DFT results

| Formula | Symmetry | System | Method | Remark | Energy of formation [eV] |
|---|---|---|---|---|---|
| ordered In0.6Al0.4As | C2/m | neutral V_Al defect, vs. pure elements, 30 atoms/cell | PET-OMAD-S (machine-learned potential) | - | 1.7 |
| Ga3Al2N2P3 | I-4m2 | neutral N_P defect (next to 4 Al), vs. pure elements, 50 atoms/cell | MS-B86bl | doubtful: it includes the strain energy of another functional's geometry | -1.1 |
| Ti6PdIn | Pm-3 | neutral In vacancy, 32-atom cell, from the pure elements | DFT-PBEsol | - | 3.4 |
| Ni4ZnO5 | C2/m | neutral O vacancy (next to 4 Ni and 2 Zn), 30-atom cell, from the pure elements | hybrid DFT (HSE06) | not the ground state; doubtful: it includes the strain energy of another functional's geometry | 4.9 |